DFT results

With HSE, we obtain for the S_O defect in At2H4MgO2 (space group No. 12) (1 in 8) a theoretical widest gap near the Fermi level of 3.523 eV and a theoretical gap between filled and empty levels of 3.523 eV.

Calculations on the Sb_Cd defect (site 2 of 6) in Cd3S3TeZn (space group No. 1) (1 in 12) with HSE yield a substitution energy of 2.6 eV.